DFT results

Q: What does PBEsol+SOC give for YB6 (yttrium hexaboride) [Pm-3m] (+3% strain applied along the [111] axis)?
A: The density of states N(E) averaged over approximately EF ± 0.2 eV is 0.120 states/eV per atom.

Task: estimate the DFT (PBEsol) result for LiUO3 [R-3c].
Answer: heat of formation -2.88 eV atom⁻¹
In the lab, LiUO3 (R3c) shows a formation enthalpy of -1522.3 kJ/mol, or -3.1555 eV/atom (298.15 K).

Q: What does DFT (r2SCAN) give for W4PtGaS8 [F-43m]?
A: The atomic volume is 18.2 Å^3/atom.

Q: What does hybrid DFT (HSE06) give for Pb4Mg2Se5Te [P-3m1] (+2.4% biaxial strain in the (11-20) plane)?
A: The calculated direct band gap is 1.024 eV, the hole effective mass (harmonic mean over directions) is 0.187 mₑ, the E(ε) − E(0) is 8.542 meV atom⁻¹ and the average in-plane stress (tensile positive) is 1.964 GPa.